DFT results

With DFT (r2SCAN), we obtain for SmPtGe (space group Pnma) an unscreened plasma frequency ω_p from the r²SCAN functional of 3.79 eV, a r2SCAN resistivity of a square wire of width 8 nm at 300 K of 46.7 μΩ·cm, an electrical resistivity due to phonon scattering at 77 K, calculated with Ziman's formula and the r2SCAN functional of 10.42 μΩ·cm, a τ_Drude (300 K, r2SCAN) of 6.7 fs, a temperature coefficient of the phonon-limited resistivity at 300 K in r2SCAN of 0.345 % per K and an electrical resistivity anisotropy ratio (max/min) of 2.04.